DFT results

Compound; Space group; Case; Method; Result; observed
InGa5BAs7; No. 160; -; PBEsol; lowest optical phonon frequency at Γ (imaginary shown as negative) 32.32 1/cm; -
AgCuHgSnS4; No. 82; -; WC; lowest optical phonon frequency at Γ (imaginary shown as negative) 24.59 1/cm; -
thallium palladium mercury chloride Tl2PdHgCl6; No. 12; -; PET-MAD-S 1.6 (machine-learned potential); lowest optical phonon frequency at Γ (imaginary shown as negative) 30.88 1/cm; -
ordered HgS0.25Se0.25Te0.5; No. 160; -; HSE06; lowest optical phonon frequency at Γ (imaginary shown as negative) 17.71 1/cm; -
SnSi3C6; Cm; at 10 GPa; PBEsol; lowest optical phonon frequency at Γ (imaginary shown as negative) 125.0 1/cm; -
B2 KH; -; (001) biaxial strain, ε = +2.4%; LDA; "lowest optical phonon frequency at Γ (imaginary shown as negative) 433.8 1/cm; mean clamped-ion dielectric constant 3.362; mean long-wavelength refractive index 1.834; linear birefringence (e-ray index minus o-ray index) -0.009"; unstrained KH (cubic, Fm-3m): refractive index = 1.453 (at 589 nm)
hafnium cobalt nitride Hf2CoN; No. 63; -0.8% strain applied along the [010] axis; r2SCAN; lowest optical phonon frequency at Γ (imaginary shown as negative) 30.99 1/cm; -
Sn2Ge3C; No. 156; (10-10) biaxial strain, ε = -1.2%; MACE-MPA-0 (machine-learned potential); lowest optical phonon frequency at Γ (imaginary shown as negative) 40.36 1/cm; -